crystal & space group & system & functional & remark & κl,b (300 K, BTE, r2SCAN, mass substitution on one element) [W/m-K] & phonon thermal conductivity in the c direction at room temperature from the BTE with r2SCAN force constants and one element assigned a different mass [W/m-K] \\
\hline
rhombohedral Cr4Ga & R-3m & temperature: 300, mass of: Ga, mass: 27.0 & Boltzmann equation in r2SCAN, with Ga's mass set to 27 & without scattering by spins & 35.53 & 34.76 \\
Gd3PS3 & Pm-3m & temperature: 300, mass of: S, mass: 79.0 & Boltzmann equation in r2SCAN, with S's mass set to 79 & without scattering by spins & 5.71 & 5.71 \\